DFT results

Task: estimate the r2SCAN+D3(BJ)-ATM result for Sc2Zr3N4(10-10) surface (P-3m1) (film 11.1 angstroms in thickness).
Answer: density of states within about 0.2 eV of the Fermi level 0.441 states/eV per atom

Q: What does optB86b-vdW give for a neutral Si vacancy (4-fold site) in YPtSi2 (P21/m) (32-atom cell)?
A: The density of states within about 0.4 eV of the Fermi level is 0.393 states/eV per atom.

Task: estimate the DFT (r2SCAN) result for VRuGa(110) surface (I4mm) (film 10.6 angstroms in thickness).
Answer: work function 4.8 eV

Q: What does DFT (r2SCAN) give for Ag substituting for Hf in HfNi2Si2 (I4/mmm) (1 in 5)?
A: The density of states within about 0.4 eV of the Fermi level is 0.515 states/eV per atom.

Q: What does HSE03 give for Cu3Sn (P6_3/mmc)?
A: The density of states within about 0.4 eV of the Fermi level is 0.220 states/eV per atom.

Task: estimate the DFT (LDA) result for Zr2Nb2C3(11-20) surface (R-3m) (film 6.4 angstroms in thickness).
Answer: work function 3.2 eV

Q: What does DFT (PBEsol) give for a neutral Y vacancy in SrCa2YSe4 (P2/m) (32-atom cell, from the pure elements)?
A: The formation energy is 1.8 eV.

Q: What does MACE-MPA-0 (machine-learned potential) give for TiSi3O8 (Immm)?
A: The elastic Debye temperature is 1039 K.

Task: estimate the DFT (PBEsol) result for Mg2LaAu4Zn(10-10) surface (R-3m) (film 5.2 angstroms in thickness).
Answer: density of states within about 0.2 eV of the Fermi level 0.498 states/eV per atom

Task: estimate the hybrid DFT (HSE06) result for CaPdGe(010) surface (P2_1/c) (film 5.7 angstroms in thickness) (remark: doubtful: it includes the strain energy of another functional's geometry).
Answer: surface energy 1.1 J/m²

Q: What does DFT (r2SCAN) give for a (001) thin film of Mg2YNi (~12 Å thick, indexed on the ordered crystal's axes, outermost Mg replaced by In)?
A: The work function is 4.0 eV.

Q: What does WC give for Au2In3 (P6_3/mmc) (remark: doubtful: it includes the strain energy of another functional's geometry)?
A: The formation energy is -0.3 eV per atom.

Q: What does DFT (PBEsol) give for Cu2STe (I-42d)?
A: The density of states within about 0.4 eV of the Fermi level is 0.681 states/eV per atom.

Task: estimate the r2SCAN+rVV10 result for ZrPt3Se5Te3 (P3m1).
Answer: lattice constant a 3.858 Å and lattice constant c 22.31 Å

Task: estimate the DFT (r2SCAN) result for Pd3AgCu2(10-10) surface (P-3m1) (film 4.7 angstroms in thickness).
Answer: surface energy 1.7 J/m²

Task: estimate the r2SCAN+D3(BJ)-ATM result for substitutional Cl on the Se site in a sheet of Mg2SeI2 (1 out of 9) (remark: doubtful).
Answer: net spin moment of the cell 0.500 μB and largest spin moment on one atom 0.016 μB

Task: estimate the optB88-vdW result for TiVCSi (Pmm2).
Answer: density of states within about 0.4 eV of the Fermi level 0.647 states/eV per atom

Q: What does r2SCAN+D3(BJ) give for PtSbSe (Pmn2_1)?
A: The formation energy is -0.5 eV per atom.

Q: What does DFT (r2SCAN) give for Ga2Al3O8(110) surface (C2/m) (film 14.5 angstroms in thickness)?
A: The work function is 6.9 eV.

Q: What does rev-vdW-DF2 give for a 2D form of Hf2SnS4Se2 (Cm) (2 ML) (remark: doubtful)?
A: The ionization energy is 6.2 eV.

Q: What does DFT (r2SCAN) give for Ba2Au3Cu (Fmmm)?
A: The lattice constant a is 8.642 Å, the lattice constant b is 9.379 Å and the lattice constant c is 16.31 Å.

Task: estimate the optB88-vdW result for substitutional Sb on the Cu site in Pt2CuAl (P4/mmm) (1 out of 8).
Answer: density of states within about 0.4 eV of the Fermi level 0.281 states/eV per atom

Task: estimate the SOGGA11 result for Cd substituting for Hg (site 1 of 2) in BeHg6Te7 (R3) (1 in 12) (remark: doubtful: it includes the strain energy of another functional's geometry).
Answer: substitution energy -0.5 eV

Q: What does SevenNet-l3i5 (machine-learned potential) give for a neutral In-on-As antisite (next to 2 Al and 2 In) in In3AlAs4 (P-4m2) (32-atom cell, from the pure elements)?
A: The formation energy is 2.0 eV.

Q: What does hybrid DFT (HSE06) give for a neutral Ni vacancy in NiHgF6 (R-3) (32-site supercell) (remark: doubtful)?
A: The calculated widest gap near the Fermi level is 0.747 eV.

Task: estimate the DFT (PBEsol) result for CaMgPt2Al2 (P-3m1).
Answer: elastic constant C33 74.30 GPa, elastic constant C44 32.09 GPa, Poisson's ratio (Hill average) 0.293, longitudinal speed of sound in a polycrystal 4.147 km/s, transverse speed of sound in a polycrystal 2.244 km/s and elastic Debye temperature 281.6 K

Task: estimate the hybrid DFT (HSE06) result for Mn substituting for Cu in YCuW2O8 (P2/c) (1 in 4).
Answer: calculated widest gap near the Fermi level 1.589 eV, calculated gap between filled and empty levels 0.000 eV, net spin moment of the cell 4 μB and largest spin moment on one atom 4.336 μB

Task: estimate the r2SCAN+D4 result for a 2D form of C3N2H4I (C2/m) (1L).
Answer: electron affinity 2.9 eV

Q: What does hybrid DFT (HSE06) give for substitutional vanadium on the Mo site (next to 4 Nb and 4 W) in Nb3W2Mo4 (P-3m1) (1 out of 16)?
A: The density of states within about 0.4 eV of the Fermi level is 0.448 states/eV per atom.

Task: estimate the DFT (PBEsol) result for NbAu3 (P4/mmm).
Answer: density of states within about 0.4 eV of the Fermi level 0.540 states/eV per atom

Q: What does hybrid DFT (HSE06) give for a neutral Ru vacancy in RuCuAl6 (P2/m) (32-site supercell)?
A: The density of states within about 0.4 eV of the Fermi level is 0.325 states/eV per atom.

Q: What does PET-OMat-S (machine-learned potential) give for Ba3MoO6(010) surface (C2/m) (film 9.1 angstroms in thickness) (remark: doubtful: the cells may differ in a second way, such as a distortion that only some of them made, so their differences needn't come from the stated change)?
A: The surface energy is 0.8 J/m².